- a-SiO₂ surface terminated by 4.1 Si-CH₃ nm⁻², (1-ethyl-1,4-cyclohexadiene)(ethylbenzene)ruthenium adsorbed, 1.45 nm² surface unit cell: r2SCAN+rVV10 (remark: one patch of a glass that a learned potential made; the slab may have a lower form) shortest hydrogen–silicon distance, from the molecule to the surface 3.03 Å, total Bader charge of the adsorbed molecule 0.02 e
- clean Cu(111) surface, reaction [C8H17O3P]H* + Ru(EtCp)2 → [C8H17O3P]Ru(EtCp)* + EtCpH (Ru(EtCp)2 = bis(ethylcyclopentadienyl)ruthenium) at a full inhibitor layer of octylphosphonic acid (bound by OctPO3H2 → PC8H18O3* + ½ H2; 5.4 per nm²), 10 Pa gas pressure, 1.48 nm² cell: transition-state theory on r2SCAN+rVV10 (remark: not checked against measurements; from a constrained structure, not a true saddle; with estimated vibrations) log₁₀ of the Arrhenius prefactor for the surface reaction starting from the adsorbed state, in s⁻¹, at 250 °C 13.9, log10 of the rate constant from the adsorbed state in s⁻¹ at 250 °C -95.9